GeSiO4 in #109, neutral Si on the Ge site, 48 atoms per supercell, pure elements as reference by PET-OMat-S+D3(BJ) (machine-learned potential) => defect formation energy -3.02 eV
Pb2CdS2Se in #164, neutral Se-site vacancy, 24 atoms per supercell, pure elements as reference by PBE (remark: doubtful: it includes the strain energy of another functional's geometry) => defect formation energy 1.70 eV
Zn4Se2TeS in #121, neutral Ar interstitial, 32 atoms per supercell, pure elements as reference by r2SCAN+SOC (remark: doubtful: it includes the strain energy of another functional's geometry) => defect formation energy 3.90 eV
Sn2GeSi5 in #160, neutral Sn-site vacancy (site 1 of 2), 32 atoms per supercell, pure elements as reference by PBEsol => defect formation energy 1.47 eV
LiLa4CuO8 in #65, neutral O-site vacancy (next to 1 Cu and 1 Li), 28 atoms per supercell, pure elements as reference by optB88-vdW (remark: doubtful: it includes the strain energy of another functional's geometry) => defect formation energy 2.83 eV
TaPtS2Se2 in P-3m1, neutral O interstitial, 24-atom cell, from the pure elements by PBE+D3(BJ) => defect formation energy -0.23 eV
CdO in Fm-3m, neutral Cd vacancy, 32-atom cell, O-rich by r2SCAN+D4 (remark: doubtful: it includes the strain energy of another functional's geometry) => defect formation energy 2.14 eV
PbBr2 in #186, neutral Br on the Pb site, supercell of 24 atoms, under bromine-rich conditions by PET-OMat-S (machine-learned potential) (remark: doubtful: it includes the strain energy of another functional's geometry) => defect formation energy 1.10 eV
W2SSe3 in #156, neutral W-site vacancy (next to 6 Se), 24 atoms per supercell, pure elements as reference by optB88-vdW (remark: doubtful: it includes the strain energy of another functional's geometry) => defect formation energy 4.40 eV
RhIrO4 in #65, neutral O-site vacancy (next to 2 Ir and 1 Rh), 24 atoms per supercell, pure elements as reference by r2SCAN (remark: doubtful: it includes the strain energy of another functional's geometry) => defect formation energy 3.37 eV
1T-HfS2 in P-3m1, neutral Hf vacancy, under -3% of biaxial strain in the (0001) plane, 27-atom cell, Hf-rich by LDA (remark: doubtful: it includes the strain energy of another functional's geometry) => defect formation energy 7.27 eV
InAlN2 in P3m1, neutral Al vacancy, 36-atom cell, from the pure elements by optB88-vdW (remark: doubtful: it includes the strain energy of another functional's geometry) => defect formation energy 8.61 eV
SiC in #38, neutral Si-site vacancy (next to 3 C), biaxially strained by +3% in the ordered crystal's own (001) plane, supercell of 32 atoms, silicon-rich by PBE (remark: doubtful: it includes the strain energy of another functional's geometry) => defect formation energy 4.42 eV
HfOs in #166, neutral Hf on the Os site, +2% biaxial (111) strain, 32-atom supercell, Hf-rich conditions by PBE => defect formation energy 1.04 eV
KBe2BO3F2 in #155, neutral Li interstitial, 36 atoms per supercell, pure elements as reference by SevenNet-l3i5 (machine-learned potential) => defect formation energy -0.55 eV
Ta2VC3 in #164, neutral vanadium on the Ta site, 24 atoms per supercell, pure elements as reference by PBEsol => defect formation energy 0.36 eV